Computed values

Task: estimate the r2SCAN with half a core hole result for an O atom (neighbours Ga at 1.89 Å (which has 4 O), Ga at 1.90 Å (5 O), Zn at 2.01 Å (4 O), Zn at 2.45 Å (5 O)) in amorphous Ga-Zn-O with Ga:Zn = 1:2 (undefected host, quenched structure no. 1, broadening width 1 eV, energies corrected to reproduce the experimental peak in ZnO) (remark: not checked against measurements; a learned potential made the glass).
Answer: O K-edge σ_abs at peak 1 of 3 0.99 Mb, σ_abs at O K-edge peak 2 of 3 0.99 Mb and oxygen K-edge X-ray absorption cross section at peak 3 of 3 0.40 Mb

Task: estimate the r2SCAN with half a core hole result for an O atom (neighbours Ga at 1.92 Å (which has 4 O), Zn at 1.97 Å (4 O), Zn at 1.99 Å (4 O), Zn at 2.05 Å (4 O); 2.48 Å from the defect) at an O vacancy (charge +2; the missing O was bonded to 1 In and 3 Zn; nearest metals Zn at 2.0 Å, Zn at 2.0 Å, Zn at 2.3 Å, In at 2.4 Å and In at 3.3 Å) in amorphous In-Ga-Zn-O (In:Ga:Zn = 1:1:2) (broadening = 1 eV, energy calibrated to expt. ZnO peak) (remark: not checked against measurements; a learned potential made the glass; includes a lasting rearrangement of the glass).
Answer: O K-edge σ_abs at peak 1 of 2 1.34 Mb and σ_abs at O K-edge peak 2 of 2 0.51 Mb

Q: What does LAK with a full core hole on r2SCAN geometries give for an O atom (of a hydroxyl; neighbours Ga at 1.97 Å (which has 4 O), In at 2.21 Å (6 O), In at 2.42 Å (6 O); H at 0.995 Å; 1.0 Å from the defect) at interstitial H (charge +1; as a hydroxyl; nearest metals Ga at 2.3 Å, In at 2.6 Å, In at 2.6 Å, Ga at 2.7 Å and Ga at 2.7 Å) in amorphous In-Ga-O with In:Ga = 1:2 (broadening = 1 eV, energy calibrated to expt. ZnO peak) (remark: not checked against measurements; a learned potential made the glass)?
A: The O K-edge σ_abs at peak 1 of 2 is 1.21 Mb and the σ_abs at O K-edge peak 2 of 2 is 1.36 Mb.

Task: estimate the r2SCAN with half a core hole result for an O atom (neighbours Ga at 1.88 Å (which has 4 O), In at 2.20 Å (5 O), In at 2.22 Å (6 O), In at 2.32 Å (6 O)) in amorphous In-Ga-Zn oxide (In:Ga:Zn = 4:1:1) (defect-free, quenched sample 7, 1 eV broadening, energy scale calibrated to ZnO's measured peak) (remark: not checked against measurements; a learned potential made the glass).
Answer: O K-edge σ_abs at peak 1 of 3 1.15 Mb, σ_abs at O K-edge peak 2 of 3 1.09 Mb and oxygen K-edge X-ray absorption cross section at peak 3 of 3 0.94 Mb

Q: What does LAK with a full core hole on r2SCAN geometries give for an O atom (neighbours Ga at 1.86 Å (which has 4 O), Ga at 1.87 Å (4 O), Ga at 1.89 Å (5 O)) in amorphous Ga-Zn-O with Ga:Zn = 2:1 (undefected host, quenched structure no. 5, broadening width 1 eV, energies corrected to reproduce the experimental peak in ZnO) (remark: not checked against measurements; a learned potential made the glass)?
A: The O K-edge σ_abs at peak 1 of 2 is 1.01 Mb and the σ_abs at O K-edge peak 2 of 2 is 1.05 Mb.

Task: estimate the LAK with a full core hole on r2SCAN geometries result for an O atom (neighbours Ga at 1.86 Å (which has 5 O), In at 2.13 Å (5 O), In at 2.17 Å (6 O)) in amorphous In-Ga-Zn-O (In:Ga:Zn = 2:1:2) (undefected host, quenched structure no. 5, broadening width 1 eV, energies corrected to reproduce the experimental peak in ZnO) (remark: not checked against measurements; a learned potential made the glass).
Answer: O K-edge σ_abs at peak 1 of 2 0.92 Mb and σ_abs at O K-edge peak 2 of 2 0.69 Mb

Q: What does r2SCAN with a full core hole give for an O atom (neighbours In at 2.11 Å (which has 6 O), In at 2.12 Å (6 O), In at 2.14 Å (6 O), In at 2.34 Å (6 O)) in amorphous In-Ga-O with In:Ga = 3:1 (undefected host, quenched structure no. 3, broadening width 1 eV, energies corrected to reproduce the experimental peak in ZnO) (remark: not checked against measurements; a learned potential made the glass)?
A: The O K-edge σ_abs at peak 1 of 3 is 0.98 Mb, the σ_abs at O K-edge peak 2 of 3 is 0.74 Mb and the oxygen K-edge X-ray absorption cross section at peak 3 of 3 is 0.93 Mb.

Task: estimate the r2SCAN with half a core hole result for an O atom (neighbours Zn at 2.05 Å (which has 4 O), In at 2.08 Å (5 O), In at 2.13 Å (5 O), Zn at 2.21 Å (4 O); 2.48 Å from the defect) at an O vacancy (charge +2; the missing O was bonded to 2 In and 1 Zn; nearest metals Zn at 2.2 Å, In at 2.3 Å, In at 2.4 Å, Zn at 2.7 Å and In at 3.0 Å) in amorphous In-Ga-Zn-O (In:Ga:Zn = 3:1:2) (broadening = 1 eV, energy calibrated to expt. ZnO peak) (remark: not checked against measurements; a learned potential made the glass; includes a lasting rearrangement of the glass).
Answer: O K-edge σ_abs at peak 1 of 3 1.24 Mb, σ_abs at O K-edge peak 2 of 3 0.92 Mb and oxygen K-edge X-ray absorption cross section at peak 3 of 3 0.84 Mb

Task: estimate the r2SCAN with a full core hole result for an O atom (neighbours Ga at 1.87 Å (which has 5 O), Zn at 2.02 Å (4 O), Zn at 2.03 Å (5 O), In at 2.20 Å (6 O)) in amorphous In-Ga-Zn-O (In:Ga:Zn = 3:2:1) (undefected host, quenched structure no. 1, broadening width 1 eV, energies corrected to reproduce the experimental peak in ZnO) (remark: not checked against measurements; a learned potential made the glass).
Answer: O K-edge σ_abs at peak 1 of 4 0.92 Mb, σ_abs at O K-edge peak 2 of 4 0.98 Mb, oxygen K-edge X-ray absorption cross section at peak 3 of 4 1.00 Mb and σ_peak (O K-edge, peak 4 of 4) 0.41 Mb

Q: What does LAK with a full core hole on r2SCAN geometries give for an O atom (neighbours Ga at 1.88 Å (which has 4 O), Ga at 1.92 Å (4 O), Ga at 1.98 Å (4 O); 1.92 Å from the defect) at an O vacancy (charge +2; the missing O was bonded to 2 Ga and 2 Zn; nearest metals Ga at 1.8 Å, Ga at 2.4 Å, Zn at 2.5 Å, Zn at 2.8 Å and Zn at 2.8 Å) in amorphous Ga-Zn-O with Ga:Zn = 1:1 (broadening = 1 eV, energy calibrated to expt. ZnO peak) (remark: not checked against measurements; a learned potential made the glass; includes a lasting rearrangement of the glass)?
A: The O K-edge σ_abs at peak 1 of 3 is 1.16 Mb, the σ_abs at O K-edge peak 2 of 3 is 1.08 Mb and the oxygen K-edge X-ray absorption cross section at peak 3 of 3 is 0.64 Mb.

Q: What does r2SCAN with half a core hole give for an O atom (neighbours Ga at 1.86 Å (which has 5 O), Ga at 1.87 Å (4 O), Ga at 1.93 Å (5 O)) in amorphous In-Ga-Zn-O (In:Ga:Zn = 2:3:1) (undefected host, quenched structure no. 4, broadening width 1 eV, energies corrected to reproduce the experimental peak in ZnO) (remark: not checked against measurements; a learned potential made the glass)?
A: The O K-edge σ_abs at peak 1 of 2 is 1.63 Mb and the σ_abs at O K-edge peak 2 of 2 is 0.54 Mb.

Q: What does LAK with a full core hole on r2SCAN geometries give for an O atom (neighbours Ga at 1.82 Å (which has 4 O), Zn at 1.95 Å (4 O), Ga at 1.96 Å (3 O); 3.04 Å from the defect) at an O vacancy (charge 0; the missing O was bonded to 1 In and 2 Ga; nearest metals Ga at 1.5 Å, In at 1.7 Å, Ga at 2.5 Å, Zn at 3.3 Å and In at 3.4 Å) in low-density amorphous InGaZnO4 (5.53 g/cm³) (broadening = 1 eV, energy calibrated to expt. ZnO peak) (remark: not checked against measurements; a learned potential made the glass)?
A: The O K-edge σ_abs at peak 1 of 3 is 1.10 Mb, the σ_abs at O K-edge peak 2 of 3 is 0.50 Mb and the oxygen K-edge X-ray absorption cross section at peak 3 of 3 is 0.49 Mb.